First-principles data

When the reaction O-H* + O-SiH3* → (O)2SiH2* + H2 (later ligand exchange; following O-H* + SiH3(NiPr2) → O-SiH3* + HNiPr2; the grafted Si is bonded to one O of the surface) on amorphous SiO2 with 4.1 OH per nm² (1.45 nm² cell) is calculated with r2SCAN+rVV10 (remark: one patch of a glass that a learned potential made), the lower bound on the transition state's imaginary frequency is 997 cm-1.
We ran optB88-vdW//r2SCAN+rVV10 on the reaction Ge-H* + SiH2Cl2 → Ge-Cl* + SiH3Cl on Si0.5Ge0.5(100)-(2×1), with one H on each dimer atom (1.22 nm² cell) (remark: not checked against measurements; one random arrangement of the alloy) and found that its reaction energy (from the separated reactants to the adsorbed products) is -0.27 eV, its reaction energy (from the separated reactants to the separated products) is 0.05 eV and its desorption energy of the gaseous product is 0.32 eV.
When a surface Al atom (bonded to F and 4 O, and to S of the adsorbate; 1.8 Å below the adsorbate-free surface's top heavy atom) beside intact adsorbed H2S on Al<sub>2</sub>O<sub>3</sub> (amorphous, 7.2 surface F per nm²) (adsorbed at a surface density of 0.90 × 10¹⁴ per cm²) is calculated with r2SCAN on r2SCAN+rVV10 geometries (remark: one small patch, and a learned potential made the glass; the surface is metastable, as it has a lower form; a bond of the surface opens), the Bader charge of Al (ground state) is 2.50 e and the Bader charge of Al (with the core hole, counting its charge) is 2.86 e.
We ran LAK on r2SCAN geometries on an In atom (bonded to 5 O; 3.72 Å from the defect) at interstitial H (charge -1; as H on metal; nearest metals Zn at 1.6 Å, Zn at 1.8 Å, Ga at 2.8 Å, Ga at 3.0 Å and In at 3.1 Å) in amorphous InGaZnO<sub>4</sub> generated with a cooling rate of 3 K/ps (remark: such values missed their lab check, which had only other elements; a learned potential made the glass; usually not the lowest form at this charge) and found that its quadrupole coupling C_Q of ¹¹⁵In is 413 MHz.
We ran PBEsol ΔSCF on r2SCAN+rVV10 geometries on a surface Ru atom (bonded to 6 Al and 4 Ru, and to O of the adsorbate; 0.1 Å above the adsorbate-free surface's top heavy atom) beside intact adsorbed WOCl4 on clean RuAl(110) surface (adsorbed at a surface density of 1.00 × 10¹⁴ per cm²) (remark: its lab check passed, but had no case like this; its calibration, in a metal, may not carry over; at best metastable, as a reacted form is lower) and found that its core-level Ru 3d5/2 binding energy (from the Fermi level, calibrated to one measured line) is 278.73 eV.
When Sc at the Σ5 [001] symmetric tilt grain boundary with (210) boundary plane in fcc Rh (substitutional at Rh site, 3.1 solute atoms/nm²) is calculated with LAK + Landauer transport (remark: the same calculation in r2SCAN missed its lab check on pure metals' clean boundaries; may not be converged), the specific resistance added to the clean boundary's is 0.174 fΩ m², the specific resistance is 0.475 fΩ m², the mean electron reflection probability is 53.0 % and the Landauer conductance per area is 1.114 ×10¹⁵ S/m².
When the NI + O⁻ channel of DEA to gaseous NOI is calculated with B2GP-PLYP-D3(BJ)//ωB97X-D3(BJ) (remark: not checked against measurements), the thermochemical threshold energy at 0 K is 4.04 eV.
When a Zn atom (bonded to 4 O; 2.64 Å from the defect) (the lower in shift of 2 such) at interstitial H (charge +1; as a hydroxyl; nearest metals Zn at 2.5 Å, Zn at 2.5 Å, Zn at 2.6 Å, Zn at 2.6 Å and Zn at 2.6 Å) in amorphous indium-zinc oxide (1:3 In:Zn) is calculated with DFT (r2SCAN) (remark: not checked against measurements; a learned potential made the glass; includes a lasting rearrangement of the glass; without the cell's charged background, about 0.2 eV higher per unit of positive charge; with the core hole its sign may differ), the initial-state Zn 1s binding-energy shift (relative to its element's mean in the defect-free film) is -0.34 eV and the initial-state Zn 1s binding-energy shift (relative to the same atom without the defect) is -0.08 eV.
We ran DD-PBE0 on HSE06 geometries on Os at an interstitial site (Os<sub>i</sub>) in diamond cubic Si (charge -1, spin 1/2, about D2d symmetry, nucleus: Si with 4 Si at 2.35 to 2.36 Å, 5.95 Å from the atom with the most spin, mean of 8 alike) and found that its net spin on the atom (in its Voronoi cell) is 0.006 electrons.
When the threading edge dislocation (TED) in AlN (P6<sub>3</sub>mc, no. 186) (slip vector 1/3⟨11-20⟩, slip plane (1-100), line sense [0001], minimum-energy core found, supercell with a ±b pair spaced 16 Å apart) is calculated with HSE06 on r2SCAN geometries (remark: not checked against measurements), the line energy (core and elastic parts, mean of two unlike cores) is 2.675 eV/Å.
When H at an interstitial site (H<sub>i</sub>) in monoclinic ZrO<sub>2</sub> (P2<sub>1</sub>/c, no. 14) (M<sub>tot</sub> = 1 μ_B at q = 0, M<sub>tot</sub> = 0 μ_B at q = -1, metastable state at q = 0) is calculated with HISS (remark: one charge is never the lowest (negative U)), the mass-weighted displacement ΔQ between the charge states (0/-1) is 2.91 amu^½ Å and the largest displacement of an atom between the charge states (0/-1) is 0.67 Å.
We ran RPBE on N substituting for Si in an off-center position in TaSi<sub>2</sub> (P6<sub>2</sub>22, no. 180) (remark: not checked against measurements) and found that its formation energy relative to that of N's most stable site (extreme Ta-rich limit, where a native defect costs no energy) is 0.00 eV, its formation energy relative to that of N's most stable site (extreme Si-rich limit, where a native defect costs no energy) is 2.32 eV and its formation energy relative to that of N's most stable site (chemical potentials midway between their two extremes) is 0.52 eV.